First-principles data

| formula | symmetry | case | functional | remark | result | experimental value |
|---|---|---|---|---|---|---|
| Sc3Mn2IrSnGe2 | Amm2 | ε_[010] = +1.5%, uniaxial | DFT (PBEsol) | - | a 4.069 angstrom; b lattice parameter 11.57 angstrom; unit-cell edge length c 6.538 angstrom; mass density 7.562 g/cc; average nearest-neighbor distance 2.629 angstrom; shortest Ir nearest-neighbour distance 2.567 angstrom | - |
| CdSnP2 chalcopyrite | - | - | DFT (PBEsol) | - | average volume per atom 25.0 Å^3/atom | - |
| Ta-Ti compound TaTi3 | I4/mmm | - | OFR2 | - | calculated bandgap energy 0.00 eV | TaTi3 (phase not stated): band gap = 0 eV (a metal, no gap) |
| ZnGeSi2N4 | I-4 | - | PET-OMat-S (machine-learned potential) | - | lowest optical phonon frequency at Γ (imaginary shown as negative) 152.1 cm^-1 | - |
| Ni-Ag-Cu compound Ni2AgCu5 | C2/m | under biaxial strain of -2% in the (010) plane | r2SCAN meta-GGA | doubtful | strain energy E_s 8.074 meV per atom | - |
| HfZrPt2AlBi | I-4 | ε_[001] = +2%, uniaxial | r2SCAN meta-GGA | - | electron band mass 0.69 mₑ | - |
| Ti3MoCo2Si2Ge | Imm2 | - | HSE12 | doubtful: it includes the strain energy of another functional's geometry | energy per atom referenced to the Pm atomic arrangement 2.217 meV per atom | - |
| hafnium zirconium oxide HfZr3O8 | R-3m | - | HSE06 hybrid DFT | doubtful: it includes the strain energy of another functional's geometry | ΔH_f -3.62 eV atom⁻¹ | - |
| SrCrO2 | P4/mmm | - | r2SCAN meta-GGA | not the ground state; doubtful | average volume per atom 14.0 Å^3/atom | - |
| Cs6BiSbS6 | R3m | - | r2SCAN meta-GGA | - | ΔH_f -1.10 eV atom⁻¹ | - |
| UAu2B2C | I4/mmm | - | N12 | - | density of states N(E) averaged over approximately E_F ± 0.4 eV 0.977 states/eV per atom; maximum local spin moment 2.284 μB | - |
| Mg-Pd-In compound MgPd6In | P4/mmm | - | r2SCAN+D3(BJ)-ATM | - | ΔH_f -0.47 eV atom⁻¹ | - |
| Ge2Bi2S5 | P-3m1 | ordered P-3m1 structure with 14% unlike-atom pairs | r2SCAN+rVV10 | - | ΔH_f -0.32 eV atom⁻¹ | - |
| scandium carbide Sc4C3 | I-43d | under biaxial strain of +1.5% in the (001) plane | HSE06 hybrid DFT | - | average volume per atom 13.6 Å^3/atom | - |
| Co-Ni-Pd compound Co2Ni3Pd3 | P2/m | ε_[010] = -1%, uniaxial | DFT (PBEsol) | - | a 4.418 angstrom; b lattice parameter 2.587 angstrom; unit-cell edge length c 8.616 angstrom; mass density 10.56 g/cc; average nearest-neighbor distance 2.515 angstrom; shortest Ni nearest-neighbour distance 2.482 angstrom | - |
| LiNbRhTl | F-43m | - | r2SCAN meta-GGA | - | ΔH_f -0.22 eV atom⁻¹ | - |